Computed values

r2SCAN+rVV10 gives B1 MgO(100) covered by tetragonal InGaAs₂(100) [zincblende (110)], lattice match 2 a work of separation of 0.339 J/m², a shortest distance across of 2.93 Å and an interface dipole of 0.272 eV.